Calculated properties

In the lab, GeO2 (phase not stated) shows a formation enthalpy of -580 kJ/mol (298 K). With vdW-DF-cx, we obtain for GeO2 (C222_1, No. 20) (remark: doubtful: it includes the strain energy of another functional's geometry) a formation energy of -1.4 eV per atom. With SCAN, we obtain for YPtSn (F-43m) (remark: doubtful: it includes the strain energy of another functional's geometry) a formation energy of -1.3 eV per atom. Calculations on a 2D slab of Mo3SSe2Te3 with DFT (PBEsol) (remark: doubtful: it includes the strain energy of another functional's geometry) yield a formation energy of -0.3 eV per atom. With SevenNet-0 (machine-learned potential), we obtain for Mg5CdO6 (C2/m, No. 12) a formation energy of -2.4 eV per atom. When ScH2 (Fm-3m) is measured, the formation enthalpy is -48 kcal/mol (from dissociation pressures). With rev-vdW-DF2, we obtain for fluorite-type ScH2 (Fm-3m, No. 225) a formation energy of -0.7 eV per atom. With PBE+U, we obtain for Eu3TiO5 (I4/mcm, No. 140) a formation energy of -3.3 eV per atom. With WC, we obtain for Ni2AuSn (F-43m, No. 216) a formation energy of 0.1 eV per atom. With PET-MAD-S 1.6 (machine-learned potential), we obtain for CsScCl4 (P4_2/nmc, No. 137) a formation energy of -2.3 eV per atom. With DFT (PBE), we obtain for TbFe6In4Si2 (P6/mmm, No. 191) a formation energy of -0.2 eV per atom. With DFT (PBE), we obtain for Co3CuTe4 (P2/m, No. 10) a formation energy of 0.0 eV per atom. Calculations on BiRuFe2O6 (R3) with DFT (r2SCAN) (remark: doubtful: it includes the strain energy of another functional's geometry) yield a formation energy of -1.3 eV per atom. Calculations on W3NbSi8 (P2/m, No. 10) with MS2 (remark: doubtful: it includes the strain energy of another functional's geometry) yield a formation energy of -0.2 eV per atom. Calculations on GeBi2Sb2Se7 (P-3m1) with rev-vdW-DF2 yield a formation energy of -0.3 eV per atom. Calculations on HfSiC2 (P3m1, No. 156) with DFT (PBEsol) yield a formation energy of -0.1 eV per atom. Calculations on CuGaO2 (Cmmm, No. 65) (started as Cmmm (form 1)) with DFT (LDA) (remark: doubtful: it includes the strain energy of another functional's geometry) yield a formation energy of -1.3 eV per atom. With DFT (PBEsol), we obtain for Cd2AsBr (R-3m) (remark: doubtful: it includes the strain energy of another functional's geometry) a formation energy of -0.3 eV per atom. Calculations on HfNb2N3 (P4/mmm, No. 123) with DFT (PBE) (remark: doubtful: it includes the strain energy of another functional's geometry) yield a formation energy of -1.2 eV per atom. With optB88-vdW, we obtain for TaSTe (P-6m2, No. 187) a formation energy of -0.8 eV per atom. With PBE+D3(BJ), we obtain for Ti3ReS8 (Pmm2, No. 25) a formation energy of -1.1 eV per atom. Calculations on RuCoNiSi6 (Imm2) with DFT (PBE) (remark: doubtful: it includes the strain energy of another functional's geometry) yield a formation energy of -0.4 eV per atom. Calculations on HgZn7Te8 (Pm, No. 6) with DFT (r2SCAN) yield a formation energy of -0.5 eV per atom. With DFT (LDA), we obtain for PbSi3C2Ge2 (P3m1, No. 156) a formation energy of 0.6 eV per atom. Calculations on GaAl3As4 (Cc, No. 9) with DFT (PBEsol) yield a formation energy of -0.4 eV per atom. Calculations on BiAlPAs (P3m1, No. 156) with DFT (PBEsol) yield a formation energy of -0.1 eV per atom. With optB88-vdW, we obtain for Cu4SbAs (P4mm) a formation energy of 0.1 eV per atom. With PBE+D3(BJ), we obtain for Hg2AsBr (P3m1, No. 156) a formation energy of -0.1 eV per atom. With DFT (PBEsol), we obtain for Mn2CoNi (P2/m, No. 10) a formation energy of 0.1 eV per atom. Calculations on Zr2Ti4NbN7 (R-3m) with PET-OMAD-S (machine-learned potential) yield a formation energy of -1.8 eV per atom. Calculations on MnFe2Pd3Ni6 (Pm) with DFT (PBEsol) yield a formation energy of -0.1 eV per atom. Calculations on NbWCN (Pmm2, No. 25) with DFT (PBEsol) yield a formation energy of -0.8 eV per atom. In the lab, SnO2 (tetragonal, P42/mnm) shows a formation enthalpy of -577.6 kJ/mol (298.15 K). With DFT (PBEsol), we obtain for fluorite-type SnO2 a formation energy of -1.5 eV per atom. Calculations on ScZn2 (I4/mmm, No. 139) with DFT (LDA) (remark: doubtful: it includes the strain energy of another functional's geometry) yield a formation energy of -0.3 eV per atom.